DFT results

r²SCAN predicts that CuMgO4V (Cmcm, No. 63) has a mass density of 4.39 g/cm³, an energy above the lowest-energy combination of other phases of 19 meV atom⁻¹ and a cohesive energy Ec of 5.37 eV atom⁻¹.
r2SCAN+rVV10 predicts that the (10-1) surface of Ba2BiNbO6 (C2/m, No. 12) has an E_surf of 0.78 J/m^2.